Computed values

La3Ni7Cu2 (space group #166)
functional: r²SCAN
mean Bader basin volume (La): 19.6 Å³
mean Bader basin volume (Ni): 14.1 Å³
mean Bader basin volume (Cu): 13.1 Å³

AuP2 (space group #15)
functional: r²SCAN
mean Bader basin volume (Au): 21.3 Å³
mean Bader basin volume (P): 17.3 Å³

La2AuGa3 (space group #25)
functional: r²SCAN
mean Bader basin volume (La): 23.6 Å³
mean Bader basin volume (Au): 29.0 Å³
mean Bader basin volume (Ga): 23.0 Å³

Bi2PdF8 (space group #12)
functional: r2SCAN+rVV10
mean Bader basin volume (Bi): 15.3 Å³
mean Bader basin volume (Pd): 15.1 Å³
mean Bader basin volume (F): 12.0 Å³

NaCl-type NdN
functional: r²SCAN
mean Bader basin volume (Nd): 17.7 Å³
mean Bader basin volume (N): 16.6 Å³

CdZnSe2 (space group #115)
functional: r2SCAN+rVV10
mean Bader basin volume (Cd): 21.6 Å³
mean Bader basin volume (Zn): 14.9 Å³
mean Bader basin volume (Se): 32.3 Å³

BaSiN2 (space group #62)
functional: r²SCAN
mean Bader basin volume (Ba): 23.1 Å³
mean Bader basin volume (Si): 3.1 Å³
mean Bader basin volume (N): 16.4 Å³

α-P4S5
functional: r2SCAN+rVV10
mean Bader basin volume (P): 18.1 Å³
mean Bader basin volume (S): 28.4 Å³

BaFe2Al9 (space group #191)
functional: r²SCAN
mean Bader basin volume (Ba): 27.4 Å³
mean Bader basin volume (Fe): 34.2 Å³
mean Bader basin volume (Al): 13.5 Å³

LaPdPt (space group #74)
functional: r²SCAN
mean Bader basin volume (La): 20.2 Å³
mean Bader basin volume (Pd): 18.4 Å³
mean Bader basin volume (Pt): 21.2 Å³

CsBa2Co2F11 (space group I-4m2)
functional: r2SCAN+U
mean Bader basin volume (Cs): 36.4 Å³
mean Bader basin volume (Ba): 22.8 Å³
mean Bader basin volume (Co): 7.2 Å³
mean Bader basin volume (F): 14.9 Å³

WFe2B4 (space group #71)
functional: r²SCAN
mean Bader basin volume (W): 11.3 Å³
mean Bader basin volume (Fe): 9.0 Å³
mean Bader basin volume (B): 7.3 Å³